First-principles data

orthorhombic TiSi2 in No. 63, free-standing (010) slab, 4.96 nm thick,, [100] transport at 300 K, 36 atomic layers, two Si-terminated surfaces with an as-cut outer Si–Ti interlayer distance of 1.99 Å
functional: PBEsol on rescaled r2SCAN geometries
remark: not checked against measurements
ballistic conductance per width (Fermi level shifted by -0.2 eV): 26.7 G₀/nm
ballistic conductance per width (Fermi level shifted by -0.1 eV): 26.1 G₀/nm
ballistic conductance per width (Fermi level shifted by +0.1 eV): 22.5 G₀/nm
ballistic conductance per width (Fermi level shifted by +0.2 eV): 22.2 G₀/nm